DFT results

Within PBEsol, TiNbMoCo (space group Imm2) is found to have a polycrystalline transverse sound velocity of 2.768 km s⁻¹ and a Debye temperature from elastic constants of 378.9 K.